DFT (PBEsol) gives SnSi5Ge8 (Cm) a heat of formation of 0.04 eV atom⁻¹.
TM gives monoclinic InAl7B2N4As6 (Pm) (remark: doubtful: it includes the strain energy of another functional's geometry) a heat of formation of -0.32 eV atom⁻¹.
r2SCAN+rVV10 gives monoclinic ScK3H2F4 (C2/m) a heat of formation of -2.53 eV atom⁻¹.
r2SCAN-L gives Cu10Sn3 (P63/m) (remark: doubtful: it includes the strain energy of another functional's geometry) a heat of formation of 0.04 eV atom⁻¹.
mBEEF gives an atomically thin sheet of rhombohedral Ti2SbTe2 (R-3m) (1 layer) (remark: doubtful: it includes the strain energy of another functional's geometry) a heat of formation of -0.60 eV atom⁻¹.
r2SCAN+D3(BJ) gives monoclinic Hf2Te3Se (Pm) a heat of formation of -1.12 eV atom⁻¹.
DFT (PBEsol) gives Pb4CdTeSSe3 (Pm) a heat of formation of -0.47 eV atom⁻¹.
DFT-LDA gives tetragonal KRbN6 (I422) a heat of formation of -0.64 eV atom⁻¹.
PET-OMat-S (machine-learned potential) predicts that orthorhombic PbSr2 (Pnma) has a heat of formation of -0.55 eV atom⁻¹.
PET-OMat-S (machine-learned potential) gives BaVN3 (Cmcm) a heat of formation of -0.89 eV atom⁻¹.
SCAN+rVV10 predicts that hexagonal GaYO3 (P63cm) (remark: doubtful: it includes the strain energy of another functional's geometry) has a heat of formation of -3.10 eV atom⁻¹.
rev-vdW-DF2 gives triclinic Mn2RhVSe8 (P-1) a heat of formation of -0.48 eV atom⁻¹.